rhombohedral Cu₁₁Zn₄GeSe₁₆ (011̄2) surface (space group R3m) by r2SCAN => surface energy 0.4 J/m2
rhombohedral Ba₃LaSb₃ (space group R3c), wavelength: 365 by HSE06 with independent particles, at long wavelengths => long-wave refractive index by independent particles on HSE06's bands 3.24, long-wave birefringence by independent particles on HSE06's bands 0.054
AlGe (space group Pmma) by r2SCAN => spin polarisation of the current, negative for the minority spin 0.00 %, lowest plasma frequency of any direction 1.78 eV, highest plasma frequency of any direction 6.49 eV, resistivity times mean free path 17.5 10⁻¹⁶ Ω m², resistivity times mean free path, along the best axis 11.7 10⁻¹⁶ Ω m², resistivity times mean free path, along the worst axis 105.6 10⁻¹⁶ Ω m²
triclinic VW₂Se₂S₂ (space group P1̄) by r²SCAN+rVV10 => volume 17 Å³/atom
BeZn2GeP2Se2 (space group Pmm2), temperature: 300 by Boltzmann equation in PET-MAD, on a structure that the potential relaxed and DFT didn't => share of the lattice thermal conductivity that is tunnelling between modes at 300 K by the Boltzmann equation in a learned potential 0.43 %, share of the heat-carrying phonons' scattering that is by four-phonon collisions at 300 K by the Boltzmann equation in a learned potential 9.6 %, free path beyond which half of the heat is carried at 300 K by the Boltzmann equation in a learned potential 197.9 nm, lattice thermal conductivity along a at 300 K by the Boltzmann equation in a learned potential 24.28 W/(m K), lattice thermal conductivity along b at 300 K by the Boltzmann equation in a learned potential 22.25 W/(m K), lattice thermal conductivity along c at 300 K by the Boltzmann equation in a learned potential 14.15 W/(m K)
cubic SrCaNi₂H₆ (110) surface (space group Fm3̄m), non-spin-polarized by r2SCAN => surface energy 0.8 J/m2
orthorhombic CaN₄ (space group Pnma) by r2SCAN => shear modulus 31 GPa, Young's modulus 79 GPa
orthorhombic Sc₃GeSe₂ (space group Immm) by r2SCAN => mean ε2 of the transitions between bands from 800 to 2500 nm 4.1, mean absorption of a small sphere in water from 700 to 1350 nm 9.4 μm² per μm³, mean absorption of a small sphere in water from 400 to 700 nm 15.0 μm² per μm³
tetragonal TaNb₂N₄ (space group I4/mmm) by PBEsol => density 9.07 g/cm³, states at Fermi level 0.23 per eV per atom
monoclinic FeNiP₆ (space group C2/m) by G₀W₀@HSE06 with spin-orbit coupling => inversion energy by G0W0 (negative if inverted) 0.05 eV, margin of the class by G0W0 0.05 eV
V2W3O14 (space group Pmmn) by r²SCAN+U => formation energy -2.2 eV/atom
Mg3Zr12N16 (space group Im-3m) by r2SCAN => lowest optical vibration at Γ 102 cm⁻¹, highest vibration at Γ, without the longitudinal shift 571 cm⁻¹